DFT results

Within DFT (r2SCAN), Cu4 S6 Sn1 Zr1 (Cm) is found to have a calculated band gap of 0.3 eV.

Within hybrid DFT (HSE06), ZrPt6Cu (P4/mmm) is found to have a calculated band gap of 0.0 eV.

Ti3Ni4Ge4 (Immm) (at 9 GPa) was studied in DFT (LDA), where its calculated band gap equals 0.0 eV.

Within mTASK, VMoNi4 (Pmmn) is found to have a calculated band gap of 0.0 eV.

Within PBEsol+D3(BJ), Au1 K2 Li1 Te2 (C2/m) is found to have a calculated band gap of 1.3 eV.

Within DFT (r2SCAN), Mn2 Ni2 Pd1 Pt1 (P4/mmm) is found to have a calculated band gap of 0.0 eV.

Al1 Cl6 In1 (C2) (under uniaxial strain of +0.5% in the [100] direction) was studied in HSE06+D3, where its calculated band gap equals 5.3 eV.

Ag1 Hf5 In4 (P4/mmm) was studied in DFT (r2SCAN), where its calculated band gap equals 0.0 eV.

Within PBEsol+DMFT, In3 O6 Sn2 Ti1 (C2/m) is found to have a calculated band gap of 0.0 eV.

Br6 Mg1 Sn1 (P312) was studied in PBE0, where its calculated band gap equals 2.4 eV.

Ge1 Nb1 Ni1 (Pnma) ((001) in-plane biaxial strain of +2%) was studied in DFT (r2SCAN), where its calculated band gap equals 0.0 eV.

Within hybrid DFT (HSE06), La4 O7 Pd1 (C2/m) (under uniaxial strain of +0.5% in the [001] direction) is found to have a calculated band gap of 2.2 eV.

Within DFT (r2SCAN), Ga4 In1 P3 Sb2 (Imm2) (under uniaxial strain of -0.8% in the [001] direction) is found to have a calculated band gap of 0.3 eV.

Within HSE06+D3(BJ), C1 S2 (P4<sub>2</sub>/mnm) is found to have a calculated band gap of 3.8 eV.

Within HSE06@PBE, Cd3 Mg2 S6 Zn1 (P2/m) (under uniaxial strain of -3% in the [001] direction, other dimensions fixed) (remark: doubtful: the cell's symmetry or starting geometry may have kept it from a lower structure) is found to have a calculated band gap of 1.1 eV.

Within DFT (r2SCAN), Cd1 Mg1 O5 Zn3 (P1) (under uniaxial strain of +2.4% in the [010] direction) is found to have a calculated band gap of 1.3 eV.

Within GW (G₀W₀@r2SCAN), Al1 O6 Sc1 Zn3 (R3m) is found to have a calculated band gap of 4.1 eV.

F14 In2 Sb1 Sc3 (Imm2) was studied in DFT (LDA), where its calculated band gap equals 3.7 eV.

Fe8 Mn1 Pd1 Pt2 (Amm2) was studied in DFT (r2SCAN) (remark: not the ground state), where its calculated band gap equals 0.0 eV.

Within HSE06+D3(BJ), C<sub>31</sub>H<sub>19</sub>N<sub>3</sub> (Cc) (1.5 GPa) is found to have a calculated band gap of 3.0 eV.

Within mBEEF, Cr1 Cs1 O6 S1 (P312) is found to have a calculated band gap of 0.5 eV.

Within optB88-vdW, Au2 Bi3 In1 (P4/mmm) is found to have a calculated band gap of 0.0 eV.

C5 Fe1 O5 (C2/c) (4 GPa) was studied in N12-SX, where its calculated band gap equals 4.7 eV.

Within DFT (PBEsol), GdMoO4 (I41/amd) is found to have a calculated band gap of 0.0 eV.